- H4FeNBr3 in No. 173, substitutional S on the N site (S_N), 1/4 substitution: HSE06 (remark: doubtful) calculated widest gap near the Fermi level 1.136 eV
- Sb2SSeTe, neutral Se monovacancy (V_Se) in a sheet, calculated in a cell of 20 atoms: HSE06 calculated widest gap near the Fermi level 0.783 eV, calculated gap between filled and empty levels 0.783 eV